## overall reaction MoF6 (g) + 3H2 (g) → Mo (s) + 6HF (g)
RPBE//rev-vdW-DF2 results
remark: this method missed its lab check, putting depositions too far uphill
electronic contribution to the reaction energy: 1.14 eV
ΔG_rxn (200 °C, each gas at 1 bar): -0.07 eV
ΔG_rxn (300 °C, each gas at 1 bar): -0.39 eV
ΔG_rxn (400 °C, each gas at 1 bar): -0.71 eV

## reaction Ru(CH3)Cp(CO)2(g) + 6 NH3(g) → Ru(s) + 6 HCN(g) + 2 CO(g) + 10 H2(g)
optB88-vdW//rev-vdW-DF2 results
remark: this method missed its lab check, putting depositions too far uphill
electronic contribution to the reaction energy: 13.54 eV
ΔG_rxn (200 °C, each gas at 1 bar): 4.13 eV
ΔG_rxn (300 °C, each gas at 1 bar): 2.66 eV
ΔG_rxn (400 °C, each gas at 1 bar): 1.17 eV

## reaction Rh(C2H4)2(acac)(g) + 2 (CH3)3CNH2(g) → Rh(s) + 2 CH2CNH(g) + 2 CH2CO(g) + 9/2 C2H6(g), acac: acetylacetonate
RPBE//rev-vdW-DF2 results
remark: this method missed its lab check, putting depositions too far uphill
electronic contribution to the reaction energy: 2.54 eV
ΔG_rxn (200 °C, each gas at 1 bar): -2.36 eV
ΔG_rxn (300 °C, each gas at 1 bar): -3.26 eV
ΔG_rxn (400 °C, each gas at 1 bar): -4.15 eV